First-principles data

## monoclinic Hg₃Sn₃S₂Te₄ (Pm)
GGA-PBEsol results
mean first-shell distance at the Hg site: 2.984 Å